Simulation summary

PBEsol on r2SCAN geometries gives one impact of a neutral 25 eV Ar atom on α-quartz SiO₂(0001) with 9.7 geminal silanols per nm² plus 5.6 HF per nm² (incident along the normal, aimed at a point 0.1 Å from the highest Si atom, on a line that passes 0.63 Å from O 3.1 Å above the top and 0.63 Å from H 2.6 Å above the top, slab at 0 K, at the moment of the greatest force on the projectile) (remark: not checked against measurements; one trajectory, not a mean) a potential energy V (zero for the slab at rest with the projectile far away) of 6.58 eV.
PBEsol on r2SCAN geometries gives one impact of a neutral 50 eV Ar atom on Si(111) fully capped with H on top Si sites, 5.2 nm⁻² of which have been exchanged for Cl (incident along the normal, aimed at a point 0.1 Å from the highest Si atom, on a line that passes 0.10 Å from H 1.5 Å above the top and 0.10 Å from Si at the top, slab at 0 K, at the moment of the greatest force on the projectile) (remark: not checked against measurements; one trajectory, not a mean) a potential energy V (zero for the slab at rest with the projectile far away) of 12.08 eV.
RPBE on r2SCAN geometries gives one impact of a neutral 25 eV Ar atom on initially bare monoclinic HfO2(-111), after adding 10.7 HF per nm² (incident along the normal, on a line that passes 1.26 Å from H 0.3 Å below the top and 1.79 Å from F 0.2 Å below the top, slab at 0 K, at the moment of the greatest force on the projectile) (remark: not checked against measurements; one trajectory, not a mean) a potential energy V (zero for the slab at rest with the projectile far away) of 10.66 eV.
DFT (r2SCAN) predicts that one impact of a neutral 25 eV Xe atom on bare Mo(110) (incident along the normal, on a line that passes 0.87 Å from Mo at the top and 0.84 Å from Mo 2.1 Å below the top, slab at 0 K, at the moment of the greatest force on the projectile) (remark: not checked against measurements; one trajectory, not a mean) has a potential energy V (zero for the slab at rest with the projectile far away) of 10.34 eV.
DFT (r2SCAN) predicts that one impact of a neutral 50 eV Kr atom on Si0.5Ge0.5(100)-(2×1), with one Cl on each dimer atom (incident along the normal, on a line that passes 0.53 Å from Cl 2.0 Å above the top and 1.22 Å from Ge at the top, slab at 0 K, at the moment of the greatest force on the projectile) (remark: not checked against measurements; one trajectory, not a mean) has a potential energy V (zero for the slab at rest with the projectile far away) of 17.07 eV.
DFT (r2SCAN) gives one impact of a neutral 35 eV Ar atom on ML WSe₂ (incident along the normal, aimed at a point 0.1 Å from the highest atom, which is Se, on a line that passes 0.10 Å from Se at the top and 1.81 Å from W 1.7 Å below the top, slab at 0 K, at the moment of the greatest force on the projectile) (remark: not checked against measurements; one trajectory, not a mean) a potential energy V (zero for the slab at rest with the projectile far away) of 23.59 eV.
DFT (r2SCAN) predicts that one impact of a neutral 50 eV Ar atom on rearranged form of amorphous Si3N4 with F and NH (incident at 55° from the normal, on a line that passes 0.90 Å from H 0.7 Å above the top and 0.89 Å from N at the top, slab at 0 K, at the moment of the greatest force on the projectile) (remark: not checked against measurements; one trajectory, not a mean; a learned potential made the glass) has a potential energy V (zero for the slab at rest with the projectile far away) of 14.06 eV.
DFT (r2SCAN) gives one impact of a neutral 25 eV Xe atom on ML MoS₂ (incident along the normal, aimed at a point 0.1 Å from the highest Mo atom, on a line that passes 1.77 Å from S at the top and 1.80 Å from S at the top, slab at 0 K, at the moment of the greatest force on the projectile) (remark: not checked against measurements; one trajectory, not a mean) a potential energy V (zero for the slab at rest with the projectile far away) of 10.92 eV.